First-principles data

Within r²SCAN, the a-SiO2/a-HfO2 interface with Dy–P oxide interlayer (cation ratio 50:50) (remark: a learned potential made the glass) is found to have an added thickness of 3.20 Å and an energy per cation from its crystalline oxide of -0.673 eV.

Within r²SCAN, the a-SiO2/a-HfO2 interface with La–Ga oxide interlayer (cation ratio 75:25) (remark: a learned potential made the glass) is found to have an added thickness of 2.72 Å and an energy per cation from its crystalline oxide of -0.411 eV.

Within r²SCAN, amorphous SiO2/HfO2 with an oxide layer of 75% Ga and 25% Po (remark: a learned potential made the glass) is found to have an added thickness of 2.32 Å and an energy per cation from its crystalline oxide of 0.197 eV.

the a-SiO2/a-HfO2 interface with Ba–Ge oxide interlayer (cation ratio 75:25) was studied in r²SCAN (remark: a learned potential made the glass), where its added thickness equals 3.01 Å and its energy per cation from its crystalline oxide equals -1.24 eV.

the a-SiO2/a-HfO2 interface with Ra–Po oxide interlayer (cation ratio 75:25) was studied in r²SCAN (remark: a learned potential made the glass), where its added thickness equals 3.54 Å and its energy per cation from its crystalline oxide equals -1.12 eV.

Within r²SCAN, the a-SiO2/a-HfO2 interface with Sn–Po oxide interlayer (cation ratio 75:25) (remark: a learned potential made the glass) is found to have an added thickness of 2.93 Å and an energy per cation from its crystalline oxide of 0.571 eV.

Within r²SCAN, amorphous SiO2/HfO2 with an oxide layer of Ta (remark: a learned potential made the glass) is found to have an added thickness of 3.31 Å and an energy per cation from its crystalline oxide of 0.171 eV.

Within r²SCAN, amorphous SiO2/HfO2 with an oxide layer of 50% Al and 50% Nb (remark: a learned potential made the glass) is found to have an added thickness of 2.68 Å and an energy per cation from its crystalline oxide of 0.207 eV.

Within r²SCAN, the a-SiO2/a-HfO2 interface with Al–Po oxide interlayer (cation ratio 75:25) (remark: a learned potential made the glass) is found to have an added thickness of 2.23 Å and an energy per cation from its crystalline oxide of 0.273 eV.

the a-SiO2/a-HfO2 interface with In–Po oxide interlayer (cation ratio 75:25) was studied in r²SCAN (remark: a learned potential made the glass), where its added thickness equals 2.56 Å and its energy per cation from its crystalline oxide equals 0.215 eV.

amorphous SiO2/HfO2 with an oxide layer of 50% La and 50% Mg was studied in r²SCAN (remark: a learned potential made the glass), where its added thickness equals 2.19 Å and its energy per cation from its crystalline oxide equals -0.258 eV.

Within r²SCAN, amorphous SiO2/HfO2 with an oxide layer of 50% Th and 50% Ti (remark: a learned potential made the glass) is found to have an added thickness of 2.82 Å and an energy per cation from its crystalline oxide of 0.351 eV.

Within r²SCAN, the a-SiO2/a-HfO2 interface with Ti–Ta oxide interlayer (cation ratio 75:25) (remark: a learned potential made the glass) is found to have an added thickness of 2.68 Å and an energy per cation from its crystalline oxide of 0.156 eV.

Within r²SCAN, the a-SiO2/a-HfO2 interface with Ta–Sn oxide interlayer (cation ratio 75:25) (remark: a learned potential made the glass) is found to have an added thickness of 3.20 Å and an energy per cation from its crystalline oxide of 0.345 eV.

Within r²SCAN, the a-SiO2/a-HfO2 interface with DyO_x interlayer (remark: a learned potential made the glass) is found to have an added thickness of 2.50 Å and an energy per cation from its crystalline oxide of -0.064 eV.

the a-SiO2/a-HfO2 interface with TbO_x interlayer was studied in r²SCAN (remark: a learned potential made the glass), where its added thickness equals 2.63 Å and its energy per cation from its crystalline oxide equals -0.078 eV.